Simulation summary

## HgWI6 [P-1], spin polarisation off
r2SCAN+rVV10 results
heat of formation: -0.18 eV per atom

## Ti6MnGe [Pm-3]
r2SCAN results
heat of formation: -0.24 eV per atom

## La3ZrS5 [C2/m], spin polarisation off
r2SCAN+rVV10 results
heat of formation: -2.32 eV per atom

## Li15Au [P-6m2]
r2SCAN results
heat of formation: -0.08 eV per atom

## Li6O2(O2) [C2]
r2SCAN results
heat of formation: -1.78 eV per atom

## MgAl2Sb2Se4 [P-3m1]
vdW-DF3-opt2 results
heat of formation: -0.73 eV per atom

## YCu5S4 [P-31m]
r2SCAN+rVV10 results
heat of formation: -0.75 eV per atom

## CuInSn2SiN4 [P21/c]
r2SCAN+rVV10 results
heat of formation: -0.25 eV per atom

## TaNb2Te5 [C2/m]
r2SCAN+rVV10 results
heat of formation: -0.49 eV per atom

## Ca2ZrO3 [I4/mmm]
r2SCAN results
heat of formation: -2.90 eV per atom

## Mg2MnAl2V3O2(PO4)4(OH)F [Pm]
r2SCAN+U results
heat of formation: -2.58 eV per atom

## GaNbO4 (gallium niobate) [C2/m]
r2SCAN results
heat of formation: -2.57 eV per atom